Simulation summary

* amorphous Ga-Zn oxide (Ga:Zn = 1:2), O atom (bonded to 1 Ga and 3 Zn; 3.02 Å from the defect) at an O vacancy (charge 0; the missing O was bonded to 1 Ga and 2 Zn; nearest metals Zn at 1.3 Å, Ga at 1.6 Å, Zn at 1.7 Å, Zn at 3.4 Å and Ga at 3.5 Å): HSE06 on r2SCAN geometries (remark: such values missed their lab check; a learned potential made the glass) quadrupole coupling C_Q of ¹⁷O 2.96 MHz